Calculated properties

At the r²SCAN+rVV10 level, trigonal Ta2CSb2 in No. 164 shows an energy of formation of -0.3 eV/atom.

According to r²SCAN, orthorhombic Pa3Ru3Ga8 in No. 71 (remark: the magnetic order is undecided) has a largest atomic moment of 0.84 μB, a magnetisation of 0.05 T, a size of the spin polarisation at Fermi level of 7 % and a lead of parallel spins over the best other order of 0.0 meV per magnetic atom.